| compound | symmetry | case | functional | remark | result |
|---|---|---|---|---|---|
| CoNi3Al4 | Pmmm, orthorhombic | silver incorporated on the nickel sublattice (Ag_Ni) (site 1 of 2), 16.7% Ag doping | r2SCAN | - | electronic DOS in a window of about ±0.4 eV centered on the Fermi energy 0.406 states/eV per atom; spin polarization ratio near the Fermi energy -10.54 %; total spin moment per cell 1.618 μB; max. atomic spin moment ms 0.943 μB |
| MgIn9Ga2 | P4/mmm | Tl substituting for Ga, 1 in 4 | PBEsol | - | electronic DOS in a window of about ±0.4 eV centered on the Fermi energy 0.420 states/eV per atom |
| TaRhAl2 | P4/mmm, tetragonal | (110) surface, 12.4 Å thick | HSEsol | doubtful: it includes the strain energy of another functional's geometry | surface energy γ 2.37 J/m² |
| Sr2CdPAs | Cmc21, orthorhombic | (110) surface, 12.6 Å thick | HSE06 | - | avg. NN distance rNN 2.745 Å; film thickness (nucleus to nucleus) 12.21 Å; separation of the closest pair of atoms 2.544 Å |
| KGdPdO3 | C2/m, monoclinic | - | r2SCAN | - | net magnetization 1.17 μB per atom |
| La3Co2In4 | P3 | Zn substituting for In (next to 3 In and 6 La), 1 in 12 | mBEEF | doubtful: the result may owe much to the strain of another method's geometry | electronic DOS in a window of about ±0.4 eV centered on the Fermi energy 0.770 states/eV per atom |
| Mg4CuGa | I422, tetragonal | - | r²SCAN+SOC | - | electronic DOS in a window of about ±0.4 eV centered on the Fermi energy 0.345 states/eV per atom |
| Mg2ZnTe3 | Cc, monoclinic | (010) surface, 20.1 Å thick | rev-vdW-DF2 | - | EA 3.82 eV |
| AgNi2VS4 | P-42m, tetragonal | cadmium incorporated on the vanadium sublattice (Cd_V), 1 out of 4 | HSE06 | - | total spin moment per cell 11 μB; max. atomic spin moment ms 1.333 μB |
| Hg3Zn2SeTe4 | Imm2 | neutral Se-on-Te antisite (site 4 of 4), 30-atom cell, from the pure elements | PBEsol | - | energy of formation -0.25 eV |
| ordered In0.25Ga0.25Al0.5N | P3m1, trigonal | carbon incorporated on the nitrogen sublattice (C_N) (site 7 of 8), 1 out of 24 | PBEsol | doubtful: the moment doesn't fit the electron count, so bands are partly filled on this k-mesh | total spin moment per cell 0.750 μB; max. atomic spin moment ms 0.260 μB |
| Pt3In2 | P63/mmc, hexagonal | sodium incorporated on the indium sublattice (Na_In) (site 2 of 3), 1 out of 16 | r²SCAN+SOC | - | electronic DOS in a window of about ±0.4 eV centered on the Fermi energy 0.338 states/eV per atom |